## MoTiHf2N2 (Amm2), (010)-oriented surface, 7.5 Å slab
PET-OMAD-S (machine-learned potential) results
surface energy per unit area: 2.37 J m-2

## InY2P (R-3m), Y_{In} (q = 0), 28-site supercell
r2SCAN meta-GGA results
DOS near E_F (about ±0.4 eV): 0.548 states/eV per atom

## Mo5V3N8 (P-3m1), v_{Mo} (q = 0) (site 2 of 3), 32-site supercell
PBEsol+DMFT results
largest screened d-shell local moment in the paramagnetic phase: 0.274 μB
largest instantaneous d-shell moment m_inst: 1.722 μB

## TiGeO4 (C2/m), (100) surface, 14.0 Å film
DFT-LDA results
remark: doubtful: it includes the strain energy of another functional's geometry
surface energy per unit area: 1.44 J m-2